## Rb₄KAgTe₂H₂ [I4/mmm, #139]
vdW-DF2 results
formation energy from the elements: -0.7 eV/atom